lattice diffusion of W in fcc Ir | DFT-PBEsol (remark: the same calculation in r2SCAN missed its lab check) | relative stability of substitutional W (energy above the lowest-energy W state there) 0.00 eV | relative stability of the W_Ir–V_Ir pair (energy above the most stable W state there) 1.82 eV